Simulation summary

Q: What does optB88-vdW on rev-vdW-DF2 geometries give for an ordered monolayer of the phosphonic acid C12H11O3P (R-PO(OH)2 → RPO3H* + H*, R = biphenyl-4-yl, H* on a surface anion) on wurtzite ZnO, clean (101̄0) surface (packing density 3.98 molecules/nm², 2 per supercell) (remark: not checked against measurements; protons moved, so the layer isn't quite the equation's product)?
A: The reaction energy per molecule (from the uncoated surface and the gas, negative if favourable) is -3.97 eV.

Q: What does DFT-LDA give for monoclinic (P21/c) HfO2 with La on 6.25% of the cation sites and Nb on 6.25% of the cation sites (clamped to the polar phase's (001) plane at 0% biaxial strain, in its own lowest orientation, one quasi-random Hf28La2Nb2O64 cell) (remark: not checked against measurements)?
A: The energy relative to the polar Pca21 film is -22.6 meV per formula unit.